First-principles data

[r2SCAN+rVV10] polar orthorhombic Hf0.5Zr0.5O2 (space group 29) with cation-site Ag at 6.25% and compensating O vacancies on 4.69% of the O sublattice, no applied stress, random alloy modelled by one Hf15Zr15Ag2O61 SQS, single-domain, axis convention: 1 the longest axis, 3 parallel to P on the fluorite-referenced branch (remark: not checked against measurements): d31 = 4.0 pm/V, d32 = -4.9 pm/V, d15 = 3.8 pm/V, d24 = 12.9 pm/V
[RPBE-D3//r2SCAN+rVV10] iPrOH adsorbed on bare wurtzite ZnO(10-10), molecular adsorbate, areal density 0.75 nm⁻²: adsorption energy E_ads (negative = exothermic) = -1.52 eV
[HSE06 ΔSCF on r2SCAN+rVV10 geometries] bare monoclinic HfO2(-111), C atom (bonded to 2 C and 2 Co) of intact adsorbed dicobalt hexacarbonyl tert-butylacetylene, coverage 0.76 per nm² (remark: its lab check passed, but had no case like this; at best metastable, as a reacted form is lower; less sure, as electrons probably drifted into a level that the hole pulls down): C 1s binding energy (referenced to the vacuum level of the adsorbate-free surface, calibrated to one measured line) = 289.16 eV
[rev-vdW-DF2] AlH2(dmap) adsorbed on Al-terminated NiAl(100), dmap: 1-dimethylamino-2-propoxide: adsorbate C–O bond length = 1.44 Å, adsorbate Al–N bond length = 2.07 Å, longest carbon-nitrogen bond length in the adsorbate = 1.49 Å, longest aluminum-hydrogen bond length in the adsorbate = 1.87 Å
[HSE06 on r2SCAN+rVV10 geometries] polar orthorhombic (Pca21) ZrO2 with Be on 3.12% of the cation sites and compensating vacancies on 1.56% of the O sites, (001) film at -2% biaxial strain, one quasi-random Zr31BeO63 cell, uniform polarization reversal through the tetragonal structure: computed energy gap (at the transition state) = 5.49 eV
[r²SCAN] Ta2N (space group P-3m1), free-standing 1.08 nm diameter [2-1-10] nanowire, Ta14N7 per period, 21 atoms in total: proportion of bulk bonds up to 2.61 Å long missing from the unrelaxed as-cut structure = 12 %, fraction of undercoordinated atoms in the ideal bulk-cut structure = 33 %
[PBE0-D3(BJ)//ωB97X-D3(BJ)] the gas-phase ligand exchange Nb((CH3)3CN)(N(CH3)2)3 + SiH2I2 → Nb((CH3)3CN)(N(CH3)2)2I + SiH2IN(CH3)2 (remark: not checked against measurements): enthalpy of the singlet transition state for step 2 of 2 relative to the separated reactants at 298 K = -46.6 kJ mol⁻¹
[HSE06-D3(BJ)//r2SCAN+rVV10 with a ωB97M-V cluster correction] α-cristobalite SiO2(101) with 4.9 NH2 per nm², etch step (*O)SiF3 + HF(g) + NH3(g) → *OH + NH3(g) + SiF4(g) (HF breaking the last Si-O back bond, with NH3 as the proton's relay; once the site has reacted with 2 HF), 1.63 nm² cell (remark: r2SCAN+rVV10 missed its lab check on barriers; the surface is metastable, as it has a lower form): activation energy relative to an intermediate = 0.81 eV, ΔETS vs. isolated reactants = -0.66 eV, reverse activation energy from an intermediate = 0.76 eV
[GGA-PBEsol] InP (space group F-43m), ordered alloy with B on 1 of 8 In sites, neutral In7BP8 cell of symmetry F-43m, in tension along [111], other stresses relaxed: σ_true (tension, ε = 6.6%) = 6.57 GPa
[optB88-vdW//rev-vdW-DF2] CO2* on CO-precovered Ru(10-15), 8.9 CO nm⁻², 1.35 nm² surface supercell (remark: the same calculation in rev-vdW-DF2 missed its lab check on clean surfaces; the layer rearranges into a higher form than its reference, and a lower one may exist; the search may have missed a lower arrangement of the layer): E_ads (negative if bound) = -0.35 eV, coverage-induced change in adsorption energy from the clean surface (positive if weaker) = 0.78 eV
[HSE] ordered Mg0.5Zn0.5Se (space group P-4m2), Si dopant on a Zn site (Si_Zn), ordered alloy (remark: the host's gap may be too narrow): (2+/0) level relative to the valence band maximum = 1.95 eV, (2+/0) level's depth below the conduction band minimum = 1.00 eV
[r2SCAN+rVV10//rev-vdW-DF2] step AlH3I* + Cu* -> AlH2I* + CuH* over Al/Cu-terminated η2-CuAl(001), axes b < c < a (remark: the same calculation in rev-vdW-DF2 missed its lab check; the saddle is only one stage's, and another may be higher; DFT didn't follow the whole path): activation barrier with respect to the separately adsorbed reactants = 0.42 eV
[ωB97M-V//r2SCAN+rVV10] amorphous Ta2O5 with a surface OH concentration of 4.7 per nm², reaction O-Hf(NMe2)3* + H2O → O-Hf(NMe2)2(OH)* + HNMe2 (co-reactant's ligand exchange; following O-H* + Hf(NMe2)4 → O-Hf(NMe2)3* + HNMe2; the grafted Hf is bonded to one O and one OH of the surface), surface cell area 1.27 nm² (remark: r2SCAN+rVV10 missed its lab check on barriers; a barrierless path may exist; a lower path may exist; one patch of a glass that a learned potential made; other bonds change too; the starting surface has a lower form): barrier for the back reaction of the adsorbed products = 1.22 eV, effective energy barrier including the desorption step (largest climb from any state to any later state) = 0.52 eV
[DD-PBE0 on r2SCAN geometries] interstitial Ag in phosphosilicate glass, one P to every eight Si, defect charge +2, EF at mid-gap, mean over cells (lowest-energy site in each) (remark: not checked against measurements; the glass is a bond-switching model; this method may prefer other sites): incorporation energy relative to an isolated Ag atom = 2.10 eV
[r2SCAN on HSE06 geometries] monoclinic ZrO2, Tc dopant on a Zr site (Tc_Zr), charge +1, spin 1, about C1 symmetry, nucleus: O with 1 Tc at 1.92 Å and 2 Zr at 2.16 to 2.23 Å, 1.92 Å from the atom with the most spin: oxygen-17 quadrupole coupling constant (QCC) = -3.90 MHz, integrated spin magnetization in the atom's Voronoi volume = 0.083 electrons
[harmonic transition-state theory on r2SCAN+rVV10//rev-vdW-DF2] SiH4_ads + I_ads → SiH3_ads + HI_ads on the Si termination of hexagonal MoSi2(10-11) (remark: the same calculation in rev-vdW-DF2 missed its lab check on barriers; the surface itself rearranges; only an estimate, as no saddle converged): 200 °C forward rate constant per site at unit coverages, log10(k/s⁻¹) = -3.9, 300 °C forward rate constant per site at unit coverages, log10(k/s⁻¹) = -1.3, 400 °C forward rate constant per site at unit coverages, log10(k/s⁻¹) = 0.6, log10 kb (s⁻¹ per site, unit coverages) at 300 °C = 5.4
[r2SCAN+rVV10] initially clean Ir(111) after adsorption of 1.3 O atoms per nm², surface unit cell of 0.76 nm²: avg. Bader charge of O(ads) (fcc hollow, bound to 3 Ir) = -0.81 e, average d(O–Ir) (added O at fcc site, bound to 3 Ir) = 2.041 Å
[rev-vdW-DF2] (111) face of bare aluminum, ordered monolayer of the carboxylic acid C19H38O2 (R-COOH → RCOO* + ½ H2, R = octadecyl), 3.63 molecules/nm², 1 per cell (remark: this kind of calculation missed its lab check; such tilts were far too large): cant angle of the chains from the surface normal = 49 degrees
[r²SCAN] amorphous Ga-Zn oxide (Ga:Zn = 1:2), O atom (bonded to 1 Ga and 2 Zn; to 1 Ga and 3 Zn without the defect; 2.11 Å from the defect) at an O vacancy (charge +2; the missing O was bonded to 1 Ga and 3 Zn; nearest metals Zn at 2.1 Å, Ga at 2.3 Å, Zn at 2.5 Å, Zn at 2.7 Å and Zn at 2.9 Å) (remark: such values missed their lab check; a learned potential made the glass; includes a lasting rearrangement of the glass; the sign means little, as η is near 1): ¹⁷O QCC (C_Q) = -3.44 MHz, electric-field-gradient (EFG) asymmetry η = 0.99
[LAK on r2SCAN geometries] amorphous ternary oxide containing indium and gallium in a mole ratio of 1 to 2, O atom (bonded to 3 Ga; 3.99 Å from the defect) at an O vacancy (charge 0; the missing O was bonded to 3 In and 1 Ga; nearest metals In at 1.7 Å, Ga at 2.1 Å, In at 2.3 Å, In at 2.4 Å and Ga at 3.0 Å) (remark: such values missed their lab check; a learned potential made the glass): ¹⁷O QCC (C_Q) = 4.80 MHz
[rev-vdW-DF2] bilayer of GaSe-type Ga2SSe (Se-Ga-Ga-S from the bottom) on HfS2 in AbC CbbC stacking, anion positions in capital letters, lowest plane first, strained to remove the lattice mismatch (remark: not checked against measurements; sensitive to the choice of valence shells): energy relative to AbC AccA stacking = 65.59 meV per unit cell, perpendicular distance between facing atomic planes of neighbouring layers = 3.639 Å
[ωB97M(2) with measured sublimation enthalpies] reaction WH2Cp2(g) + 4 H2(g) → W(s) + 5 C2H4(g) (remark: the same calculation in ωB97M-V missed its lab check): enthalpy of reaction at 298 K = 0.53 eV
[PBEsol on HSE06 geometries] MgO (space group Fm-3m), Sc-Ti pair (Sc_Mg–Ti_Mg), charge 0, spin 3/2, about C2v symmetry, nucleus: O with 6 Mg at 2.08 to 2.11 Å, 4.7 Å from the atom with the most spin, mean of 2 alike: ¹⁷O isotropic hyperfine coupling constant = -1.01 MHz, anisotropic part b of the ¹⁷O hyperfine interaction (A∥ = a_iso + 2b) = -0.12 MHz, oxygen-17 quadrupole coupling constant (QCC) = 0.41 MHz, integrated spin magnetization in the atom's Voronoi volume = 0.002 electrons
[r²SCAN] HfZrO4 (space group Pc), Sc on Hf's site next to Sr on Hf's site, polar orthorhombic phase, Hf and Zr in alternate (001) planes, charge -1 (remark: such values missed their lab check): initial-state O 1s core-level shift ΔEB with respect to the perfect crystal for the atom at 1.5 Å from the defect centre = 2.80 eV, initial-state O 1s core-level shift ΔEB with respect to the perfect crystal for the atom at 1.8 Å from the defect centre = -0.12 eV, initial-state O 1s core-level shift ΔEB with respect to the perfect crystal for the atom at 2.2 Å from the defect centre = -0.23 eV, oxygen 1s initial-state core-level shift (CLS) in binding energy with respect to the pristine crystal, for the one atom with the lower value among 2 inequivalent types 2.8 Å from the center of the defect = -0.57 eV, initial-state chemical shift of the oxygen 1s binding energy, referenced to the perfect lattice, for the atom with the higher value of 2 distinct kinds lying 2.8 Å from the centre of the defect = 2.60 eV, initial-state O 1s core-level shift ΔEB with respect to the perfect crystal for the atom at 2.9 Å from the defect centre = -0.46 eV